{"compound": "monoclinic HfO2", "system": "tantalum-carbon pair (Ta_Hf–C_O)", "method": "r2SCAN", "remark": "C_O–Ta_Hf(+7) may not be converged", "metastable trap level E_t − E_v (7+/6+) [eV]": 1.12}